We ran PBEsol on rescaled r2SCAN geometries on an unsupported Ø 0.47 nm nanowire with [010] axial orientation, made of Ni2Si [No. 62] (wire stoichiometry Ni4Si2, 6 atoms in the 1D unit cell) (remark: this method missed its lab check on elements' work functions) and found that its WF is 4.31 eV.
We ran rev-vdW-DF2 on a cyclopentadienyl (Cp) adlayer on N/Ti-terminated TiN(100) (surface cell area 1.07 nm²) (remark: a forced packing, past saturation) and found that its work function for an areal density of 4.7 adsorbates per nm² is 4.88 eV, its average QTAIM (Bader) charge per adsorbate at 4.7 nm⁻² is -0.47 e, its work function for an areal density of 5.6 adsorbates per nm² is 4.53 eV and its average QTAIM (Bader) charge per adsorbate at 5.6 nm⁻² is -0.37 e.
We ran rev-vdW-DF2 on a layer of CH3O adsorbed on the nitrogen-terminated (10-11) face of epsilon-TaN (surface cell area 1.12 nm²) and found that its work function for an areal density of 8.9 adsorbates per nm² is 3.18 eV, its average QTAIM (Bader) charge per adsorbate at 8.9 nm⁻² is -0.61 e, its work function for an areal density of 10.7 adsorbates per nm² is 3.22 eV and its average QTAIM (Bader) charge per adsorbate at 10.7 nm⁻² is -0.60 e.
We ran rev-vdW-DF2 on F overlayer of adatoms on Si-terminated TaSi2(10-12) (surface cell area 1.53 nm²) and found that its work function for an areal density of 0.7 adsorbates per nm² is 5.18 eV, its average QTAIM (Bader) charge per adsorbate at 0.7 nm⁻² is -0.87 e, its work function for an areal density of 2.0 adsorbates per nm² is 5.26 eV, its average QTAIM (Bader) charge per adsorbate at 2.0 nm⁻² is -0.86 e, its work function for an areal density of 5.9 adsorbates per nm² is 5.85 eV and its average QTAIM (Bader) charge per adsorbate at 5.9 nm⁻² is -0.86 e.
We ran rev-vdW-DF2 on the CH3O adlayer on the Si-terminated C49-TiSi2(021) surface (a < c < b) (surface cell area 1.36 nm²) (remark: the surface itself rearranges) and found that its work function for an areal density of 8.8 adsorbates per nm² is 3.07 eV, its average QTAIM (Bader) charge per adsorbate at 8.8 nm⁻² is -0.83 e, its work function for an areal density of 9.6 adsorbates per nm² is 2.92 eV and its average QTAIM (Bader) charge per adsorbate at 9.6 nm⁻² is -0.82 e.
When NO/RhAl(110), Al/Rh-terminated surface (surface cell area 1.01 nm²) is calculated with rev-vdW-DF2 (remark: at best metastable in rev-vdW-DF2; lies above a mixture of thinner and denser layers in rev-vdW-DF2), the work function for an areal density of 12.9 adsorbates per nm² is 6.38 eV and the average QTAIM (Bader) charge per adsorbate at 12.9 nm⁻² is -0.58 e.
We ran rev-vdW-DF2//r2SCAN+rVV10 on O-precovered Mo(110) (θ_O = 0.5 ML, 2×1, threefold hollows) after F adsorption to a coverage of 7.2 nm⁻² (1.12 nm² surface cell) (remark: a rebuilt layer, which a real surface needn't reach; r2SCAN+rVV10 missed its lab check on level shifts) and found that its work function (WF) is 6.00 eV and its ΔWF vs. unmodified surface is 0.67 eV.
We ran rev-vdW-DF2 on an adlayer of CHC on Al-terminated Al3Ta(110) (1.4 nm² cell) (remark: the surface itself rearranges) and found that its work function for an areal density of 2.9 adsorbates per nm² is 3.79 eV, its average QTAIM (Bader) charge per adsorbate at 2.9 nm⁻² is -2.36 e, its work function for an areal density of 4.3 adsorbates per nm² is 3.75 eV, its work function for an areal density of 7.2 adsorbates per nm² is 3.25 eV and its average QTAIM (Bader) charge per adsorbate at 7.2 nm⁻² is -2.23 e.
When a free-standing (001) nanofilm (thickness 1.93 nm) of Al3Ti [No. 139] (D022 structure, 9 atomic layers, both faces Al-terminated) is calculated with RPBE on rescaled r2SCAN geometries (remark: this method missed its lab check on elements' work functions), the WF is 4.11 eV.
We ran rev-vdW-DF2//r2SCAN+rVV10 on bare Al(111) following hydrogen adsorption, 29.0 × 10¹⁴ cm⁻² H added (0.83 nm² surface cell) (remark: a rebuilt layer, which a real surface needn't reach; r2SCAN+rVV10 missed its lab check on level shifts) and found that its work function (WF) is 4.15 eV and its ΔWF vs. unmodified surface is -0.09 eV.
We ran DFT (r2SCAN) on an unsupported Ø 0.47 nm nanowire with [001] axial orientation, made of RhSi [No. 62] (wire stoichiometry Rh4Si4, 8 atoms in the 1D unit cell) (remark: this method missed its lab check on elements' work functions; partly reconstructed from the ideal cut; counted from a Fermi level inside its gap) and found that its WF is 4.26 eV.
We ran rev-vdW-DF2 on an adlayer of TiCp on Si-terminated TiSi(210) (axes b < c < a) (1.95 nm² cell) and found that its work function for an areal density of 2.1 adsorbates per nm² is 3.54 eV, its average QTAIM (Bader) charge per adsorbate at 2.1 nm⁻² is 0.38 e, its work function for an areal density of 2.6 adsorbates per nm² is 3.54 eV, its average QTAIM (Bader) charge per adsorbate at 2.6 nm⁻² is 0.41 e, its work function for an areal density of 3.1 adsorbates per nm² is 3.56 eV and its average QTAIM (Bader) charge per adsorbate at 3.1 nm⁻² is 0.43 e.
We ran RPBE on rescaled PBEsol geometries on a free-standing (110) nanofilm (thickness 1.2 nm) of CoAl [No. 221] (slab of 6 atomic layers, ordered N adlayer (8.9 atoms/nm²) on the top surface) (remark: this method missed its lab check on elements' work functions) and found that its electron work function W, mean of the top and bottom sides is 5.06 eV.
When a fully strained (unrelaxed in-plane) epitaxial Co layer on Pd(100) (3 ML coverage) is calculated with r2SCAN+rVV10 (remark: the slab's magnetism may be an artefact), the work function (WF) is 4.06 eV, the d_min between first-ML atoms and substrate Pd is 2.59 angstrom, the net atomic charge from Bader analysis, per first-layer atom is 0.21 e, the abs(ms) per atom in the topmost layer, Hirshfeld partitioning is 2.00 μ_B and the top-layer d-band centroid relative to the Fermi energy is -1.79 eV.
We ran r2SCAN+rVV10 on N adsorbed on clean RuAl(110), coverage 8.0 nm⁻² (1.00 nm² surface cell) (remark: r2SCAN+rVV10's magnetism here may be an artefact; this coverage is unstable against its neighbours, or a lower structure was missed; this method missed its lab check on level shifts) and found that its work function (WF) is 5.59 eV and its ΔWF vs. unmodified surface is 0.76 eV.
We ran rev-vdW-DF2 on CHC* on Ir(111) (surface cell area 1.03 nm²) and found that its work function for an areal density of 1.0 adsorbates per nm² is 5.37 eV, its average QTAIM (Bader) charge per adsorbate at 1.0 nm⁻² is -0.43 e, its work function for an areal density of 1.9 adsorbates per nm² is 5.01 eV, its average QTAIM (Bader) charge per adsorbate at 1.9 nm⁻² is -0.46 e, its work function for an areal density of 2.9 adsorbates per nm² is 4.70 eV and its average QTAIM (Bader) charge per adsorbate at 2.9 nm⁻² is -0.46 e.
When a free-standing 0.63 nm diameter [110] nanowire of Cu [Fm-3m] (7 atoms per repeat) is calculated with PBEsol on rescaled r2SCAN geometries (remark: this method missed its lab check on elements' work functions), the WF is 4.58 eV.
We ran rev-vdW-DF2 on an adsorbed NO layer on the Si-terminated (210) surface of HfSi (lattice constants b < c < a) (surface cell area 1.07 nm²) (remark: at best metastable in rev-vdW-DF2) and found that its work function for an areal density of 7.5 adsorbates per nm² is 6.30 eV and its average QTAIM (Bader) charge per adsorbate at 7.5 nm⁻² is -1.83 e.
When an unsupported Ø 0.95 nm nanowire with [100] axial orientation, made of IrSi [No. 62] (wire stoichiometry Ir14Si14, 28 atoms in the 1D unit cell) is calculated with RPBE on rescaled r2SCAN geometries (remark: this method missed its lab check on elements' work functions), the WF is 4.83 eV.
When Cl-adsorbed NiSi(010) (3.5 atoms/nm² on the bare surface, Pnma setting with b shortest) (1.13 nm² surface cell) is calculated with r2SCAN+rVV10 (remark: the starting surface has a lower form), the work function (WF) is 5.31 eV and the ΔWF vs. unmodified surface is 0.53 eV.
We ran r2SCAN+rVV10 on one Na atom on free-standing graphene with a six-atom hole (one ring) whose 6 rim atoms are replaced by N (where it lands, in a periodic sheet of 66 atoms) and found that its work function of the face carrying the atom is 3.91 eV.
When a free-standing (0001) nanofilm (thickness 2.97 nm) of Co [No. 194] (thickness of 15 atomic planes) is calculated with RPBE on rescaled PBEsol geometries (remark: this method missed its lab check on elements' work functions), the WF is 4.74 eV.
We ran DFT (r2SCAN) on a free-standing (111) nanofilm (thickness 0.4 nm) of ZrN [No. 225] (atomic layers: 3, termination: Zr on both faces) (remark: this method missed its lab check on elements' work functions; magnetic here, unlike the bulk, perhaps spuriously) and found that its WF is 4.37 eV.
When an adlayer of dmpd on Ru(10-11) (0.93 nm² cell, dmpd: 2,4-dimethylpentadienyl) is calculated with rev-vdW-DF2 (remark: a forced packing, past saturation), the work function for an areal density of 3.2 adsorbates per nm² is 3.46 eV and the average QTAIM (Bader) charge per adsorbate at 3.2 nm⁻² is -0.54 e.